DFT results

At the Stillinger-Weber (force field) level, trigonal zinc sulphide (P3m1) (+3.6% [0001]/[1-100] shear strain) shows a strain energy of 1.707 meV/atom and a shear stress of 0.798 GPa.